r²SCAN run on Sc3Ru3BP2 (P-62m) finished: 3p-projected electron count per P site in the occupied bands = 3.8, centroid of the occupied P 3p PDOS (EF = 0) = -4.06 eV
r²SCAN run on orthorhombic Ca4Ni4Sn3 (#63) finished: E_form = -0.46 eV/atom
r²SCAN run on tetragonal VRu2Be (#123) finished: ⟨q_Bader⟩(V) = 1.18 e, ⟨q_Bader⟩(Ru) = -1.33 e, ⟨q_Bader⟩(Be) = 1.47 e
HSE06 run on orthorhombic Li5CoF8 (#65) finished: theoretical band-gap energy = 5.46 eV
r²SCAN run on V2Ni9Sb (P4/mmm) finished: ħω_p = 2.05 eV, root-mean-square Fermi velocity = 1.54 ×10⁵ m/s, resistivity–mean free path product (ρλ) = 19.9 ×10⁻¹⁶ Ω m², minimum plasma energy ħω_p = 1.42 eV, plasma frequency along the direction where it is highest = 2.30 eV, ρ × λ (best axis) = 15.8 ×10⁻¹⁶ Ω m²
r2SCAN+U run on KFePaO5 (C2/c) finished: theoretical smallest direct band-gap energy Eg,dir = 0.55 eV, theoretical fundamental gap including spin–orbit effects = 0.34 eV
r²SCAN run on triclinic Ac2AuIrO8 (#2) finished: E_form = -1.86 eV/atom
r²SCAN run on tetragonal ZrCo4Zn8 (#139) finished: interband part of Im ε(ω) at a photon energy of 0.5 eV = 70, interband part of Im ε(ω) at a photon energy of 0.75 eV = 50, interband part of Im ε(ω) at a photon energy of 1 eV = 39, interband part of Im ε(ω) at a photon energy of 1.25 eV = 28, interband part of Im ε(ω) at a photon energy of 1.5 eV = 24, interband part of Im ε(ω) at a photon energy of 2 eV = 19